Calculated properties

compound  space group  system  functional  remark  result  experiment
Cd₂HgZn₂S₅  Cm, monoclinic  neutral Hg-on-Zn antisite (Hg_Zn) (site 2 of 2), 30 atoms per supercell  B3LYP+SOC  -  calculated widest band gap in the vicinity of the Fermi level 2.102 eV; calculated gap between the highest occupied and lowest unoccupied levels 2.102 eV  -
Zr₃TiTe₈  -  2D form  GGA-PBEsol  -  electron work function 4.9 eV  -
Sc₂SnAs  R3̄m, rhombohedral  neutral Sc-on-As antisite (Sc_As), 28-atom supercell, referenced to the pure elements  HSE  doubtful: it includes the strain energy of another functional's geometry  ΔEf 6.3 eV  -
YI₃ (yttrium iodide)  -  neutral Y vacancy (V_Y) in a sheet, 32 atoms per supercell  DFT-LDA  -  calculated widest band gap in the vicinity of the Fermi level 1.045 eV; calculated gap between the highest occupied and lowest unoccupied levels 0.000 eV  -
TiTaCo₄Pt₂  Pmm2, orthorhombic  neutral Pt-on-Ta antisite (Pt_Ta), 32-atom supercell, referenced to the pure elements  r²SCAN  doubtful  ΔEf 1.8 eV  -
Mg4Sn3GeN8  P1  -  PET-OMAD-S (machine-learned potential)  -  Voigt–Reuss–Hill shear modulus 66.06 GPa; polycrystalline Young's modulus (Hill) 169.9 GPa; highest zone-center phonon frequency of the computed cell 684.1 cm⁻¹; excess enthalpy over a mechanical mixture of Pna21 MgGeN₂ and Pna21 MgSnN₂ 8.081 meV atom⁻¹; Voigt-Reuss-Hill Poisson ratio ν_VRH 0.286; polycrystalline P-wave velocity 6.674 km/s  -
Cs2TlVSe4  I-42m  Cd substituting for Tl, 1 in 4  r²SCAN  -  lattice constant a 8.624 Å; lattice constant c 7.592 Å; ⟨dNN⟩ (dopant site, 4-fold coordination) 2.737 Å; per-atom volume change ΔV/V0 -2.051 %  -
Au5In3  Cmcm  neutral In vacancy (9-fold site), 32-atom cell, Au-rich  GGA-PBEsol  -  ΔEf 1.0 eV  -
InGaAl₆As₆BiSb  Cm, monoclinic  -  PET-MAD-S 1.6 (machine-learned potential)  -  Voigt–Reuss–Hill shear modulus 32.80 GPa; polycrystalline Young's modulus (Hill) 83.32 GPa; highest zone-center phonon frequency of the computed cell 367.6 cm⁻¹; excess enthalpy over a mechanical mixture of Cm In₂Al₆As₆BiSb and Cm Ga₂Al₆As₆BiSb -0.227 meV atom⁻¹; Voigt-Reuss-Hill Poisson ratio ν_VRH 0.270; polycrystalline P-wave velocity 4.759 km/s  -
B20 cobalt monosilicide  -  -  sX-LDA  -  calculated gap between the highest occupied and lowest unoccupied levels 0.000 eV  -
Hf₃TaNb₃C₇  Cm, monoclinic  neutral C vacancy (V_C) (site 7 of 7), 42 atoms per supercell  r2SCAN+SOC  -  mean density of states in a window of roughly ±0.4 eV centred on EF 0.254 states/eV per atom  -
Ti3Sb  I4/mcm  (101) surface, 4.6 Å film  r2SCAN+SOC  -  mean density of states in a window of roughly ±0.2 eV centred on EF 0.941 states/eV per atom  -
Co3Cu4  I4mm  (100) surface, 3.7 Å film  r²SCAN  -  surface formation energy 2.2 J/m^2  -
Cr₃W₄CN₆  P3m1, trigonal  -  HSE  -  mean density of states in a window of roughly ±0.4 eV centred on EF 0.519 states/eV per atom  -
In₂Ga₂N₃As  Cm, monoclinic  neutral As-on-Ga antisite (As_Ga) (site 1 of 2), 32 atoms per supercell  HSE12s  -  mean density of states in a window of roughly ±0.4 eV centred on EF 0.082 states/eV per atom  -
Cd₂ZnTe₃  C2, monoclinic  -  HSE  -  calculated minimum direct band gap 1.650 eV  -
Ca₃PtAl₃Sn₂  -  (101̄0)-oriented film, slab thickness of about 12 Å, indexed in the ordered cell, Ca atoms nearest the surface replaced with Li  mBEEF  -  electron work function 4.4 eV  -
HfO2  Pmn21  (100) surface, 5.1 Å film  GGA-PBEsol  -  electron affinity 2.4 eV  HfO2 (phase not stated): electron affinity = 2.5 eV
ZrNb₂MoS₈  Imm2, orthorhombic  neutral S vacancy (V_S) (site 4 of 4), 24 atoms per supercell  r2SCAN+D3(BJ)  doubtful: a missing or small moment may come from starting with too little spin, or none  net spin magnetisation per cell 0.085 Bohr magnetons; highest spin moment of any atom 0.183 Bohr magnetons  -
Ca₃Ag₂F₈  P2/m, monoclinic  (100) face, film thickness 6.7 Å  DFT-LDA  -  electron affinity 4.2 eV  -
YScAl₂O₆  Pmn2₁, orthorhombic  -  r²SCAN  doubtful  CBM effective mass 5.77 m0  -
PtFeO₂  -  (112̄0)-oriented film, slab thickness of about 8 Å, indexed in the ordered cell, Fe atoms nearest the surface replaced with Cr  vdW-DF2  -  net spin moment 0.4 μB per atom  -
BaMgO2  Pnma  (001) surface, 12.0 Å film  r²SCAN  doubtful: it includes the strain energy of another functional's geometry  surface formation energy 0.9 J/m^2  -
Cs2PdI2Cl4  I4/mmm  (100) surface, 16.1 Å film  GGA-PBEsol  -  surface formation energy 0.1 J/m^2  -
Mg₄IrPtSi₂  P6̄m2, hexagonal  -  HSE  -  mean density of states in a window of roughly ±0.4 eV centred on EF 0.130 states/eV per atom  -
SnGe₂SiO₈  P2/m, monoclinic  -  GGA-PBEsol  -  CBM effective mass 0.26 m0  -
RbPbTlBr6  P312  -  PET-OMAD-S (machine-learned potential)  -  enthalpy of formation -1.0 eV atom⁻¹  -
SnSi₆C₂Ge₅  P1, triclinic  -  r²SCAN  -  lattice constant a 3.702 Å; b lattice parameter 6.500 Å; lattice constant c 11.14 Å  -
ZrCuGa  Pnma, orthorhombic  (010) face, film thickness 6.2 Å  r2SCAN+rVV10  -  electron work function 4.5 eV  -
Ba₈La  I4/mmm, tetragonal  (100) face, film thickness 6.3 Å  r2SCAN+SOC  -  electron work function 2.5 eV  -
RbO₄Br  Pnma, orthorhombic  (100) face, film thickness 14.1 Å  GGA-PBEsol  -  ionization potential (IP) 6.9 eV  -
TiTaWAl  F4̄3m, cubic  substitutional Nb impurity at the Ti site (Nb_Ti), 1-in-8 replacement  r²SCAN  -  energy of substitution 0.7 eV  -